Calculated properties

Calculations on a perfect crystal of bcc Mo (pulled normal to (112) at 0 K with the lateral lattice held and no shear, in its smallest cell, which allows no slip, tension positive) with r2SCAN yield a normal stress (at 0% strain) of -0.1 GPa, a normal stress (at 3% strain) of 11.5 GPa, a normal stress (at 6% strain) of 20.5 GPa, a normal stress (at 9% strain) of 27.5 GPa, a normal stress (at 12% strain) of 32.7 GPa and a normal stress (at 15% strain) of 36.4 GPa.
Calculations on the Σ7 (321)[-111] symmetric tilt grain boundary in bcc W (pulled along its normal at 0 K with the lateral lattice held, 60-site bicrystal 5.5 Å across at its narrowest with boundaries 13 Å apart, 520 eV cutoff, strain counted from the clean bicrystal's length, tension positive) with RPBE (remark: not fully relaxed) yield a normal stress (at 11.25% strain) of 20.1 GPa and a normal stress (at 12% strain) of 17.5 GPa.
With RPBE, we obtain for a perfect crystal of CsCl-type NiAl (pulled normal to (111) at 0 K with the lateral lattice held and no shear, in its smallest cell, which allows no slip, tension positive) a normal stress (at 18% strain) of 22.8 GPa, a normal stress (at 21% strain) of 23.4 GPa, a normal stress (at 24% strain) of 23.6 GPa, a normal stress (at 24.75% strain) of 23.6 GPa, a normal stress (at 25.5% strain) of 23.6 GPa and a normal stress (at 27% strain) of 23.5 GPa.
With PBEsol, we obtain for Bi in place of Cu at a Σ5 symmetric tilt grain boundary in FCC Cu (boundary plane (210), tilt axis [001]) (one Bi atom per 0.14 nm² of boundary, pulled along its normal at 0 K with the lateral lattice held, 30-site bicrystal 3.6 Å across at its narrowest with boundaries 12 Å apart, strain counted from the clean bicrystal's length, tension positive) a normal stress (at 0% strain) of -15.4 GPa, a normal stress (at 3% strain) of -8.0 GPa, a normal stress (at 6% strain) of -1.9 GPa, a normal stress (at 9% strain) of 2.7 GPa, a normal stress (at 12% strain) of 6.0 GPa and a normal stress (at 15% strain) of 8.5 GPa.
Calculations on a perfect crystal of C11b WSi2 (pulled normal to (101) at 0 K with the lateral lattice held and no shear, in its smallest cell, which allows no slip, tension positive) with r2SCAN (remark: not fully relaxed) yield a normal stress (at 30% strain) of 30.9 GPa.
Calculations on Bi in place of Al at a Σ5 symmetric tilt grain boundary in FCC Al (boundary plane (210), tilt axis [001]) (one Bi atom per 0.18 nm² of boundary, pulled along its normal at 0 K with the lateral lattice held, 32-site bicrystal 4.0 Å across at its narrowest with boundaries 15 Å apart, strain counted from the clean bicrystal's length, tension positive) with PBEsol (remark: a rearranged structure's, as it has already given way in part) yield a normal stress (at 18% strain) of 6.4 GPa, a normal stress (at 18.75% strain) of 6.7 GPa and a normal stress (at 19.5% strain) of 4.6 GPa.
With RPBE, we obtain for a perfect crystal of hcp Ru (pulled normal to (10-12) at 0 K with the lateral lattice held and no shear, in its smallest cell, which allows no slip, tension positive) a normal stress (at 0% strain) of -0.1 GPa, a normal stress (at 3% strain) of 14.5 GPa, a normal stress (at 6% strain) of 25.2 GPa, a normal stress (at 9% strain) of 32.2 GPa, a normal stress (at 12% strain) of 35.5 GPa and a normal stress (at 13.5% strain) of 35.6 GPa.
Calculations on the Σ5 (210)[001] symmetric tilt grain boundary in fcc Ir (pulled along its normal at 0 K with the lateral lattice held, 30-site bicrystal 3.9 Å across at its narrowest with boundaries 13 Å apart, 450 eV cutoff, strain counted from the clean bicrystal's length, tension positive) with RPBE (remark: not fully relaxed; a rearranged structure's, as it has already given way in part) yield a normal stress (at 9% strain) of 16.0 GPa.
Calculations on the Σ7 (321)[-111] symmetric tilt grain boundary in fcc Au (pulled along its normal at 0 K with the lateral lattice held, 44-site bicrystal 5.1 Å across at its narrowest with boundaries 12 Å apart, 450 eV cutoff, strain counted from the clean bicrystal's length, tension positive) with RPBE yield a normal stress (at 0% strain) of -0.4 GPa, a normal stress (at 3% strain) of 2.9 GPa, a normal stress (at 6% strain) of 5.2 GPa, a normal stress (at 9% strain) of 6.7 GPa, a normal stress (at 12% strain) of 7.2 GPa and a normal stress (at 13.5% strain) of 7.2 GPa.